## Al2In2ScN5 in Imm2, Cd dopant on an Al site, site fraction 1/10
GGA-PBEsol results
substitutional energy: 5.1 eV

## HgCd4SSe4(100) surface in Imm2, 6.4 Å thick film
GGA-PBEsol results
electron affinity: 4.4 eV

## Al7GaP7As in Cm, neutral H in an interstitial position, 32 atoms per supercell, pure elements as reference
HSE06 results
remark: doubtful: it includes the strain energy of another functional's geometry
energy of formation: 2.0 eV

## Sb2SSe2 in R3m, isolated sheet, number of layers: 3
TASK results
remark: doubtful
IP: 5.8 eV

## 1T-TiSe2, Ir dopant on a Ti site, site fraction 1/9
rVV10 results
substitutional energy: 2.6 eV

## LiLa2AuO2Te2 in P-4m2, neutral La-on-Au antisite, 32-atom cell
GGA-PBEsol results
calculated max. energy gap near E_F: 0.548 eV
calculated E_gap (HOMO-LUMO): 0.346 eV

## RuBa2O2Se2 in C2/m
HSE12s results
maximum site-projected spin moment: 1.398 μ_B

## BSe in P-3m1, isolated sheet, number of layers: 2
HSE06+D3 results
remark: doubtful: the cell may not be fully relaxed
calculated band gap: 3.3 eV

## L12 Rh3Ta, In dopant on a Ta site, site fraction 1/8
r²SCAN results
a-axis lattice constant: 3.871 Å
average distance from the dopant site to its 12 nearest neighbors: 2.782 Å
ΔV_atom/V_atom: 0.592 %

## Ba2MgAu6Si in R-3m, (11-20) surface, 13.5 Å film
r²SCAN results
vacuum work function: 3.8 eV

## TaCuSrS4(100) surface in P21/m, 11.1 Å thick film
r²SCAN results
remark: doubtful: the gap is so narrow that the bands may be crossed or inverted
calculated smallest valence-to-conduction band gap at the same k-point: 0.145 eV

## Ti2FePt2CuAl2 in P-4m2, Ni substituting for Cu, 1 in 4
GGA-PBEsol results
density of electronic states g(E) within roughly 0.4 eV on either side of the Fermi level: 0.557 states/eV per atom
spin polarization around the Fermi energy: 21.19 %
total spin moment m_s of the cell: 5.771 μ_B
maximum site-projected spin moment: 1.519 μ_B

## InPd6V in P4/mmm, Ti dopant on a vanadium site, site fraction 1/4
r²SCAN results
remark: doubtful
density of electronic states g(E) within roughly 0.4 eV on either side of the Fermi level: 0.625 states/eV per atom
spin polarization around the Fermi energy: 4.24 %
total spin moment m_s of the cell: 2.054 μ_B
maximum site-projected spin moment: 1.570 μ_B

## AgBrCl in Cm, sheet, 1 layer
r²SCAN results
calculated band gap: 0.0 eV

## monoclinic As2Te3, Zr dopant on a Te site (site 1 of 3), site fraction 1/18
LDA results
calculated E_gap (HOMO-LUMO): 0.000 eV

## AlAu2Sr2(100) surface in Fdd2, 8.1 Å thick film
HSEsol results
vacuum work function: 2.9 eV

## CoCeSb2 in P4/nmm
LDA results
total magnetic moment per atom: 0.2 μ_B/atom

## CaNi2SiAs in I4mm, neutral As-on-Ni antisite, 25-atom cell
LDA results
density of electronic states g(E) within roughly 0.4 eV on either side of the Fermi level: 0.514 states/eV per atom

## fluorite-type CoSi2, Ir dopant on a Co site, site fraction 1/8
r2SCAN+rVV10 results
substitutional energy: -0.1 eV

## MoPtPdNi in P4mm, (110) surface, 7.7 Å film
r2SCAN+rVV10 results
density of electronic states g(E) within roughly 0.2 eV on either side of the Fermi level: 1.099 states/eV per atom

## SnTiS4 in P2221, Al dopant on a Sn site, site fraction 1/4
GGA-PBEsol results
total spin moment m_s of the cell: 0.997 μ_B
maximum site-projected spin moment: 0.151 μ_B

## Cu2ZnSiS4 in Pmn21, Pt substituting for Zn, 1 in 4
GGA-PBEsol results
substitutional energy: 2.3 eV

## IrGeSe in P-1, neutral antisite Ge on the Ir sublattice, 36 atoms per supercell, pure elements as reference
vdW-DF3-opt2 results
remark: doubtful: it includes the strain energy of another functional's geometry
energy of formation: 2.5 eV

## scheelite-type LuVO4 in I41/a, (101) surface, 9.0 Å film
r2SCAN+D3(BJ)-ATM results
electron affinity: 2.9 eV